Calculated properties

Formula & Space group & System & Theory & Remark & Surface energy [J/m2] \\
\hline
(0001)-oriented rhombohedral GaInO₃ surface & R3̄ & 14.3 Å film & WC & doubtful: it includes the strain energy of another functional's geometry & 1.2 \\
ZrMoN2 & P-6m2 & (11-20) surface, 7.3 Å film & revPBE & doubtful: it includes the strain energy of another functional's geometry & 1.2 \\
ZrPtSi2 & Pmn21 & (100) surface, 4.1 Å film & DFT (LDA) & doubtful: it includes the strain energy of another functional's geometry & 1.6 \\
(110)-oriented tetragonal BaSi₂ surface & I4₁/amd & 8.3 Å film & PET-MAD-S 1.6 (machine-learned potential) & - & 0.6 \\
(110)-oriented chalcopyrite GaCuSe₂ surface & I4̄2d & 5.9 Å film & r2SCAN+D3(BJ) & doubtful: it includes the strain energy of another functional's geometry & 0.6 \\
(100)-oriented tetragonal ZnCd₂Se₃ surface & I4̄m2 & 8.5 Å film & PET-OMAD-S (machine-learned potential) & - & 0.3 \\
(010)-oriented monoclinic Al₂In₃P₂As₃ surface & Cm & 6.2 Å film & DFT-r2SCAN & - & 0.8 \\
(100)-oriented orthorhombic Ni₃Ru surface & Pmmn & 4.1 Å film & optB88-vdW & doubtful: it includes the strain energy of another functional's geometry & 2.3 \\